Computed values

SevenNet-l3i5 (machine-learned potential) gives BaO6Sc2Sr2 in I4/mmm a lowest zone-center optical phonon frequency (negative if imaginary) of 49.82 cm^-1.
DFT-LDA predicts that Nb2CuCS2 in P3m1 (remark: doubtful: it includes the strain energy of another functional's geometry) has a formation energy from the elements of -0.91 eV per atom.
SCAN+rVV10 gives a neutral K vacancy (12-fold site) in K3Cu2F7 in I4/mmm (24-atom cell, from the pure elements) (remark: doubtful: it includes the strain energy of another functional's geometry) a formation energy E_f of 4.61 eV.
r²SCAN predicts that Sc3P2Bi in P63/mmc has a DOS within ~0.4 eV of E_F of 0.357 states/eV per atom.
r²SCAN gives Cd2Zn2Hg2S5Te in P1 a formation energy from the elements of -0.60 eV per atom.
HSE12 gives a sheet of ScBr3 in R-3 (3 layers) a theoretical minimum direct energy gap of 4.843 eV. In the lab, bulk ScBr3 (R-3) shows an optical gap of 3.5 eV (p to d band edge, approximate, optical absorption).
PBEsol+SOC predicts that Co3FeGa2 in P4/mmm has a magnetic moment of 0.86 μB per atom.
GGA-PBEsol predicts that As_Sn in Sn3Ti5 in P63/mcm (16.7% As doping) has a DOS within ~0.4 eV of E_F of 0.888 states/eV per atom.
HSE06+D3(BJ) predicts that an atomically thin sheet of ordered Hf0.6Ti0.4S2 in C2/m (2-layer) has a theoretical band gap of 1.32 eV.
GGA-PBEsol gives the (001) surface of SnGe2 in Imma (12.0 Å film, hydrogen-capped) an electron work function of 4.16 eV.
GGA-PBEsol predicts that the (100) surface of Pt2Ni2Cu5Al in C2 (6.3 Å film) has a surface energy of 1.75 J m-2.
GGA-PBEsol predicts that Cu_Zn in BeS2Zn in Pna21 (1 of 8 replaced) (remark: doubtful: the moment doesn't fit the electron count, so bands are partly filled on this k-mesh) has a total spin moment m_s of the cell of 0.778 μB and a highest spin magnetic moment among all atomic sites of 0.250 μB.
r2SCAN+SOC predicts that Mo3NbTa4 in Pmmm has a DOS within ~0.4 eV of E_F of 0.907 states/eV per atom.
r²SCAN gives Au_Cu in CuLaNi4 in P-6m2 (1 of 6 replaced) (remark: doubtful: two programs disagree under PBEsol) a total spin moment m_s of the cell of 6.554 μB.
GGA-PBEsol predicts that RbNaZnS2 in C2/c has a lowest zone-center optical phonon frequency (negative if imaginary) of 41.91 cm^-1.
GGA-PBEsol gives the CrNbSi(10-10) surface in P-62m (17.1 Å thin film) a DOS within ~0.2 eV of E_F of 0.617 states/eV per atom, a spin polarisation of the electronic states near the Fermi level of -1.53 % and a highest spin magnetic moment among all atomic sites of 1.700 μB.